Task: estimate the DFT (PBEsol) result for PdSeS (Pca21).
Answer: a-axis lattice constant 5.599 Å and unit-cell edge length c 5.699 Å

Q: What does DFT (PBEsol) give for a PbMgSe2(11-20) slab (R-3m) (4.1 Å film)?
A: The E_vac − E_CBM is 3.05 eV.

Q: What does PBE+D4 give for ordered Al0.125In0.125Ga0.75Sb (F-43m) (remark: doubtful: it includes the strain energy of another functional's geometry)?
A: The formation enthalpy is -0.06 eV/atom.

Task: estimate the HSE06@PBE result for a two-dimensional crystal of epsilon-GaSe (2 layers).
Answer: calculated min. direct gap 2.253 eV
In the lab, bulk GaSe (ε, P-6m2) shows a smallest direct gap of 2.03 eV (single crystal, 300 K, from excitonic lineshape fit to absorption edge, E perpendicular to c, optical absorption).

Task: estimate the PBE+D3(BJ) result for a neutral Ga vacancy (site 1 of 3) in monoclinic GaTe (C2/m) (36-atom cell, Ga-rich).
Answer: ΔE_f 1.70 eV

Q: What does MACE-MPA-0 (machine-learned potential) give for GeSiN2S (Cm)?
A: The formation enthalpy is -0.52 eV/atom.

Task: estimate the DFT (PBEsol) result for a neutral H vacancy in AcH2 (Fm-3m) (48-atom cell, H-rich).
Answer: ΔE_f 1.42 eV

Q: What does DFT (PBE) give for the (100) surface of AgCoGaO3 (Pmn21) (4.0 Å film)?
A: The surface energy σ is 0.39 J m-2.